Formula & Space group & System & Method & Remark & Result & experiment \\
\hline
gas-phase dissociative ionization e⁻ + AlH2(OiPr) → AlH(OiPr) + H⁺ + 2 e⁻ & - & - & B2GP-PLYP-D3(BJ)//ωB97X-D3(BJ) & not checked against measurements & thermodynamic energy threshold E_thr at 0 K 17.08 eV & - \\
Sb at the Sn site of monolayer SnSe in its puckered, phosphorene-type phase (free-standing) & - & - & r2SCAN+rVV10+SOC & one charge is never the lowest in HSE06 (negative U); such values missed their lab check & charge-state transition level (1+/0) referenced to the VBM 0.95 eV; charge-state transition level (1+/0) under the CBM 0.35 eV; Fermi-level position of the +1/0 charge-state transition, with the vacuum level as zero -3.70 eV; charge-state transition level (0/1−) referenced to the VBM 0.78 eV; charge-state transition level (0/1−) under the CBM 0.52 eV; Fermi-level position of the 0/-1 charge-state transition, with the vacuum level as zero -3.86 eV & - \\
180° polarization domain wall on (10-10) in wurtzite-structure Zn0.583Mg0.417O & - & inversion domain boundary of zigzag IDB* type, one randomly generated alloy arrangement with 216 sites & PBEsol on r2SCAN+rVV10 geometries & not checked against measurements & domain wall formation energy (DWE) 150 mJ/m²; mean barrier for sideways motion of the flat domain wall by one step 198 mJ/m² & - \\
SiCl3N(CH3)2 adsorbed on the Si-terminated C54 TiSi2(111) surface & - & - & rev-vdW-DF2 & this method missed its lab check on binding energies & ΔG of adsorption at 200 °C and a pressure of 10 Pa, harmonic adsorbate model 0.69 eV; ΔG of adsorption at 300 °C and a pressure of 10 Pa, harmonic adsorbate model 0.96 eV; ΔG of adsorption at 400 °C and a pressure of 10 Pa, harmonic adsorbate model 1.23 eV & - \\
corundum (aluminium oxide) & - & Ce-for-Al substitution (CeAl), in the q = +1 charge state & HSE06 & - & on-site spring constant k_min of cerium in the most compliant direction 16.9 eV/Å²; Ce self-force constant in the principal direction of intermediate stiffness 36.3 eV/Å²; on-site force constant of Ce along the stiffest direction 36.3 eV/Å² & - \\
amorphous SiO2 with 4.1 F per nm² & - & etch step (*O)SiF3 + HF(g) + HF(g) → *OH + HF(g) + SiF4(g) (HF breaking the last Si-O back bond, with a second HF as the proton's relay; once the site has reacted with 1 HF), at the Si that starts bonded to F at 1.56, F at 1.57, F at 1.57 and O at 1.61 Å, whose 1.61 Å bond breaks, 1.45 nm² cell & RPBE//r2SCAN+rVV10 & r2SCAN+rVV10 missed its lab check on barriers; one patch of a glass that a learned potential made; one site of one small amorphous model; the surface is metastable, as it has a lower form & E_a (from the adsorbed state) 0.72 eV; relative TS energy (separated reactants = 0) 0.81 eV; reverse activation energy relative to the adsorbed products 1.19 eV; overall E_a (max. rise from any state to a later one, incl. desorption) 0.81 eV & - \\
WCl5/W(110), clean surface & - & adsorbed as the whole molecule, 0.88 per square nanometre & vdW-DF2 & at best metastable, as a reacted form is lower in r2SCAN+rVV10 & minimum W–W bond length, adsorbate to surface 2.68 Å & - \\
(010)-oriented 180° domain boundary in polar orthorhombic HfO2, space group Pca2_1 & - & with the tetragonal pattern reversed and the polar layers in register, which is locally Pbca & HSE06 on r2SCAN+rVV10 geometries & not checked against measurements & domain wall formation energy (DWE) -18.3 mJ/m²; barrier for rigid one-step wall motion, O staying in its cation tetrahedron 540.2 mJ/m² & - \\
gaseous SiF(NH3) & - & name: amminefluorosilicon & ωB97M-V//ωB97X-D3(BJ) & not checked against measurements & IE_v 5.88 eV; adiabatic ionisation potential (AIP) 5.78 eV; adiabatic electron affinity EA_ad (anion fragments into a weakly bound complex) 0.23 eV; vertical detachment energy of the anion (weakly bound fragments) 1.08 eV & - \\
bare cubic TaN(100), distorted & - & O atom (in C5H7O; bonded to C, and to Ta of the surface) of reacted acetylacetone (enol) (split into C5H7O (on Ta) and OH (on Ta)), coverage 0.65 per nm² & r2SCAN ΔSCF on r2SCAN+rVV10 geometries & not checked against measurements; the thin slab distorts; the surface is metastable, as it has a lower form; the slab is probably too thin, so it may be 0.4 eV off; other products may be lower & core-level O 1s binding-energy shift (relative to O bonded to C in gaseous Hacac, after adding the adsorbate-free surface's work function) -2.40 eV; initial-state part of the O 1s shift (relative to O bonded to C in gaseous Hacac, after adding the adsorbate-free surface's work function) 0.52 eV; final-state (screening) part of the O 1s shift (relative to O bonded to C in gaseous Hacac, after adding the adsorbate-free surface's work function) -2.92 eV & - \\
Rh (metallic rhodium) & Fm-3m, #225 & - & GGA-PBEsol & not checked against measurements & λ 0.374; electron–phonon transport coupling parameter 0.397; Allen-Dynes logarithmic average phonon frequency 22.2 meV & electron–phonon coupling constant 0.27 (empirical, from tunnelling, Tc and specific heat) \\
CoSi (cobalt monosilicide) & P2_13, #198 & suspended 0.42 nm diameter [111]-oriented nanowire, 10 atoms per unit cell, composition Co5Si5 & RPBE on rescaled r2SCAN geometries & partly reconstructed from the ideal cut; a lower magnetic state may have been missed & g(E_F), electronic density of states per atom at the Fermi level 0.890 states/(eV atom) & - \\
ScNiAl2 & Cmcm, #63 & - & TASK & not checked against measurements & ρ₀λ product along a (constant mean free path approximation) 11.6 ×10⁻¹⁶ Ω m²; product of bulk resistivity and electron mean free path for current along b, with constant mean free path 17.0 ×10⁻¹⁶ Ω m²; ρλ along the c axis at constant λ 24.7 ×10⁻¹⁶ Ω m²; direction-averaged ρ₀λ product (constant mean free path approximation) 16.1 ×10⁻¹⁶ Ω m² & - \\
As-terminated In0.5Ga0.5As(001)/Al2O3 heterostructure & - & mean line of the regular Ga atoms inside the In0.5Ga0.5As in a stack & PBEsol ΔSCF on HSE06 geometries & one small model of the interface; the alloy is an ordered stand-in & ΔE_B(Ga 2p) relative to GaCl3(g) (solid from E_VBM of In0.5Ga0.5As, gas from E_vac) -9.07 eV & - \\
homogeneous gas reaction HfCl4 + H → HfCl3 + HCl (abstraction by H) & - & - & ωB97X-D3(BJ) & - & Hirshfeld stockholder charge on the first product's hafnium atom 0.57 e; d(H–Cl) of the new bond in the second product 1.28 Å; Mayer's bond order for the new hydrogen-chlorine bond in the second-listed product 0.99 & - \\
zirconium impurity at the CSL Σ5 (310)[001] symmetric tilt boundary in fcc copper & - & one impurity atom per 0.81 nm² & RPBE & only its sign in r2SCAN was checked against measurements & Rice-Wang change in work of separation per solute atom, solute left in its as-cleaved position (negative if embrittling) 1.47 eV & - \\